First-principles data

SrPtAl2 (space group R-3m)
functional: MACE-MPA-0 (machine-learned potential)
formation energy: -0.75 eV per atom

Al5GaTe6 (space group Cm)
functional: r²SCAN+rVV10
formation energy: -0.44 eV per atom

barium strontium thallium oxide BaSrTl$_4$O$_4$ (space group P2/m)
functional: LDA
remark: doubtful: it includes the strain energy of another functional's geometry
formation energy: -1.60 eV per atom

intermetallic Y$_2$ZrIr$_3$ (space group P6$_3$/mmc)
functional: HSE06
remark: doubtful: it includes the strain energy of another functional's geometry
formation energy: -0.99 eV per atom

Hf2AlGe4 (space group P-4m2)
functional: PET-OMat-S (machine-learned potential)
formation energy: -0.31 eV per atom

intermetallic TiNbCo$_2$Al$_{10}$ (space group I4/mmm)
functional: HSE06
remark: doubtful: it includes the strain energy of another functional's geometry
formation energy: -0.39 eV per atom

barium strontium chromium fluoride BaSr$_2$CrF$_8$ (space group P$\bar{1}$)
functional: r²SCAN+rVV10
formation energy: -3.83 eV per atom

hafnium selenide HfSe$_5$ (space group Cmcm), ultrathin sheet, 1 layer
functional: HSE06+D3(BJ)
remark: doubtful: it includes the strain energy of another functional's geometry
formation energy: -0.63 eV per atom

TiTaVNbO$_8$ (space group Pmm2)
functional: AM05
remark: doubtful: it includes the strain energy of another functional's geometry
formation energy: -2.55 eV per atom

Y$_2$Sc$_2$Ge$_2$N (space group I4/mmm)
functional: PET-OMAD-S (machine-learned potential)
formation energy: -1.31 eV per atom

barium aluminum gallium oxide Ba$_2$Al$_3$GaO$_8$ (space group P3)
functional: SevenNet-0+D3(BJ) (machine-learned potential)
formation energy: -2.93 eV per atom

intermetallic Ba$_4$Pb$_2$Bi$_5$ (space group P2/m)
functional: LDA
formation energy: -0.74 eV per atom